First-principles data

Within DFT-PBEsol, ordered Cu₂ZrSe₁.₅S₁.₅ in Cm, monoclinic (-4.5% (001) biaxial strain) (remark: without LO-TO splitting) is found to have a highest Γ-point phonon frequency of 354 cm-1.
In₂Al₅As₄Bi₃ in R3m, rhombohedral was studied in DFT (r2SCAN) (remark: without LO-TO splitting), where its highest Γ-point phonon frequency equals 362 cm-1.
Within DFT-PBEsol, Zr₂AgAuZn₂ in P6̄m2, hexagonal (remark: without LO-TO splitting) is found to have a highest Γ-point phonon frequency of 229 cm-1.
Within PET-MAD-S 1.6 (machine-learned potential), Li₃BiS₄ in I4̄2m, tetragonal (remark: without LO-TO splitting) is found to have a highest Γ-point phonon frequency of 382 cm-1.
Within DFT-PBEsol, La₅YAu₄Ag₂ in I4mm, tetragonal (remark: without LO-TO splitting) is found to have a highest Γ-point phonon frequency of 132 cm-1.
Within hybrid DFT (HSE06), CsLiSnBr₄Cl₂ in C2, monoclinic (remark: without LO-TO splitting) is found to have a highest Γ-point phonon frequency of 291 cm-1.
ordered AgIn₀.₅Al₀.₅SSe in P1, triclinic was studied in DFT (r2SCAN) (remark: without LO-TO splitting), where its highest Γ-point phonon frequency equals 421 cm-1.
ordered Hg₀.₄Cd₀.₆S₀.₈Se₀.₂ in R3m, rhombohedral was studied in vdW-DF2 (remark: without LO-TO splitting), where its highest Γ-point phonon frequency equals 257 cm-1.